Computed values

ordered Ge1.5Sn1.5N4 (R3) was studied in vdW-DF2 (remark: doubtful), where its hole mass (harmonic mean over directions) equals 1.931 m_e.

Within DFT-LDA, ScB7N8 (Cm) ([010] axis strained uniaxially by +1%) (remark: doubtful) is found to have a hole mass (harmonic mean over directions) of 1.725 m_e.

NaAuF4 (I4/mcm) (+2% biaxial strain in the (110) plane, other dimensions held) was studied in GGA-PBEsol (remark: doubtful), where its hole mass (harmonic mean over directions) equals 2.321 m_e.

Ge3Si3N8 (Cc) (+1.5% biaxial strain in the (001) plane) was studied in r²SCAN (remark: doubtful), where its hole mass (harmonic mean over directions) equals 1.428 m_e.

Within GGA-PBEsol, CdBaF4 (R-3m) (remark: doubtful) is found to have a hole mass (harmonic mean over directions) of 5.234 m_e.

Within GGA-PBEsol, a freestanding sheet of BiAgCl4 (uniaxial strain of +4% parallel to the shortest primitive vector, no Poisson relaxation) (remark: doubtful) is found to have a hole mass (harmonic mean over directions) of 1.329 m_e.

Within GGA-PBE, thortveitite-type cadmium pyrovanadate (biaxially strained by -1.2% in the (001) plane) is found to have a hole mass (harmonic mean over directions) of 2.073 m_e, an energy relative to the unstrained cell of 1.212 meV/atom and a mean in-plane stress, positive in tension of -1.011 GPa.

Within PBE+D3(BJ), ordered AlP0.2As0.4Sb0.4 (Cm) is found to have a hole mass (harmonic mean over directions) of 0.337 m_e.

Al3P2As (Cm) was studied in r²SCAN, where its hole mass (harmonic mean over directions) equals 0.423 m_e.

Within DFT-LDA, MoSnLi2O6 (R-3) is found to have a hole mass (harmonic mean over directions) of 1.759 m_e.

AlB4N3As2 (Cm) was studied in DFT-LDA, where its hole mass (harmonic mean over directions) equals 0.470 m_e.

Within DFT-LDA, GeZnO2 (P3m1) (remark: doubtful) is found to have a hole mass (harmonic mean over directions) of 0.643 m_e.

Within PW91, ordered Mg0.5Zn0.5S0.75Se0.25 (Amm2) (biaxially strained by +1% in the (100) plane) is found to have a hole mass (harmonic mean over directions) of 0.507 m_e.

Within SCAN, ordered CdSe0.75Te0.25 (Cm) is found to have a hole mass (harmonic mean over directions) of 0.208 m_e.

Within GGA-PBE, AlGaScN3 (P3m1) is found to have a hole mass (harmonic mean over directions) of 0.677 m_e.

Within GLLB-SC, Ga2InN3 (Cm) (biaxially strained by +2% in the (100) plane) is found to have a hole mass (harmonic mean over directions) of 0.290 m_e.